Computed values

| formula | symmetry | system | method | remark | substitution energy [eV] |
|---|---|---|---|---|---|
| Y2V2O7 | Fd-3m | Bi substituting for Y, 1 in 8 | GGA-PBEsol | - | 6.2 |
| AlB2-type YSi2 | - | Li at the Si position (Li_Si), 1-in-16 replacement | PET-OMAD-S (machine-learned potential) | - | -0.8 |
| ordered Hf0.75Zr0.25S1.75Te0.25 | P3m1, trigonal | Ta at the Zr position (Ta_Zr), 1-in-4 replacement | r2SCAN+D3(BJ) | - | 1.9 |
| monoclinic InVO4 | C2/m, monoclinic | C at the O position (C_O) (site 4 of 5), 1-in-16 replacement | r²SCAN | - | 7.3 |
| Ag6SiSO8 | I4_1/amd, tetragonal | Cu at the Ag position (Cu_Ag) (5-fold site), 1-in-12 replacement | r2SCAN+D3(BJ) | - | -0.4 |
| BeCd3S4 | P-43m, cubic | As at the S position (As_S), 1-in-16 replacement | r²SCAN | - | 2.7 |
| Sc3Zr | P-6m2, hexagonal | Hf at the Zr position (Hf_Zr), 1-in-9 replacement | DFT-LDA | doubtful: it includes the strain energy of another functional's geometry | 0.0 |
| LaRhP | I4_1md, tetragonal | Sb at the P position (Sb_P), 1-in-10 replacement | HSE | doubtful: it includes the strain energy of another functional's geometry | 1.0 |
| CsK2CoO2 | I4/mmm, tetragonal | Rb at the Cs position (Rb_Cs), 1-in-5 replacement | GGA-PBEsol | - | 0.1 |
| ordered Mg0.5Cd0.5S0.5Te0.5 | I2_12_12_1, orthorhombic | As at the S position (As_S), 1-in-8 replacement | PBEsol+D3(BJ) | doubtful: it includes the strain energy of another functional's geometry | 2.9 |
| Sr2Zn4GaSn3 | P-4m2, tetragonal | In at the Sn position (In_Sn) (4-fold site), 1-in-12 replacement | HSE | doubtful: it includes the strain energy of another functional's geometry | 0.1 |
| Ni2In3 | P-3m1, trigonal | Nb at the Ni position (Nb_Ni), 1-in-12 replacement | PET-OMat-S (machine-learned potential) | - | 1.8 |
| FeAl6 | Cmcm | Pt substituting for Fe, 1 in 4 | WC | doubtful: it includes the strain energy of another functional's geometry | -0.5 |
| Ni3Au3Te8 | R-3m, rhombohedral | As at the Au position (As_Au) (4-fold site), 1-in-6 replacement | GGA-PBEsol | - | 0.6 |
| Ba2CaS3 | P-3m1, trigonal | Cs at the Ba position (Cs_Ba), 1-in-8 replacement | PBEsol+D3(BJ) | doubtful: it includes the strain energy of another functional's geometry | 3.9 |
| ordered MgSiP1.5As0.5 | C2, monoclinic | Sb at the As position (Sb_As), 1-in-8 replacement | r²SCAN | - | 0.9 |
| ordered Hf0.2Zr0.6Ti0.2N | I4mm, tetragonal | O at the N position (O_N) (next to 4 Hf and 2 Zr), 1-in-25 replacement | HSE | - | -1.0 |
| L10 CoPt | P4/mmm, tetragonal | Si at the Co position (Si_Co), 1-in-16 replacement | PET-OMat-S (machine-learned potential) | - | -1.0 |
| W2IrCo | P4/mmm | Cu substituting for Co, 1 in 8 | GGA-PBEsol | - | 0.8 |
| TaSi2 | P3_212, trigonal | W at the Si position (W_Si), 1-in-18 replacement | SevenNet-0 (machine-learned potential) | - | 1.0 |
| pyrite-type PdN2 | Pa-3 | Co substituting for Pd, 1 in 16 | GGA-PBEsol | doubtful: it includes the strain energy of another functional's geometry | -1.0 |
| mitrofanovite Pt3Te4 | R-3m, rhombohedral | I at the Te position (I_Te) (site 1 of 2), 1-in-16 replacement | r2SCAN+D3(BJ)-ATM | - | 0.5 |
| NbNi5 | F-43m, cubic | vanadium at the Nb position, 1-in-4 replacement | SG4 | - | 1.1 |
| HfWSi | Pnma, orthorhombic | Zn at the Si position (Zn_Si), 1-in-8 replacement | N12 | doubtful: it includes the strain energy of another functional's geometry | 2.0 |
| ZrTiPt2Si2 | Pmc21 | Zn substituting for Pt (next to 2 Pt, 4 Si, 4 Ti and 2 Zr), 1 in 8 | GGA-PBEsol | - | 2.0 |
| Ga2Se3 | I4_1md, tetragonal | Cl at the Se position (Cl_Se) (3-fold site), 1-in-24 replacement | GGA-PBEsol | doubtful | 0.8 |
| CsK4CuO2Se | P4/mmm, tetragonal | As at the O position (As_O), 1-in-8 replacement | r²SCAN | - | 4.0 |
| TaSi4C5 | P3m1, trigonal | Sb at the Ta position (Sb_Ta), 1-in-4 replacement | PET-OMat-S (machine-learned potential) | - | 3.1 |
| CsLi2BiBr6 | R-3, rhombohedral | Ge at the Bi position (Ge_Bi), 1-in-4 replacement | HSE | - | 1.6 |
| YIrSn | Pnma, orthorhombic | Cu at the Ir position (Cu_Ir), 1-in-8 replacement | HSE | - | 1.1 |
| W2Ru3Ir3 | P-6m2, hexagonal | Mo at the W position (Mo_W) (site 1 of 2), 1-in-6 replacement | GGA-PBEsol | - | 0.1 |
| ordered MoVS2.5Te1.5 | P3m1, trigonal | Sb at the Te position (Sb_Te) (site 1 of 3), 1-in-9 replacement | PET-OMat-S (machine-learned potential) | doubtful: it includes the strain energy of another functional's geometry | 0.7 |